Simulation summary

According to r2SCAN, Rh3Pt7 (C2/m) (remark: metallic, and in good metals electrons carry most of the heat) has a Pugh's ratio B/G of 2.57, a longitudinal acoustic velocity of 4.45 km s⁻¹, a transverse wave speed cT of 2.25 km s⁻¹, an average sound velocity of 2.53 km s⁻¹, a Debye temperature θD of 305 K and a κ_min of 0.82 W m-1 K-1.
At the r2SCAN+rVV10 level, C2H4F2O6Pb2S2 (C2/c) shows a Pugh's ratio B/G of 3.07, a longitudinal acoustic velocity of 3.76 km s⁻¹, a transverse wave speed cT of 1.79 km s⁻¹, an average sound velocity of 2.02 km s⁻¹, a Debye temperature θD of 263 K and a κ_min of 0.79 W m-1 K-1.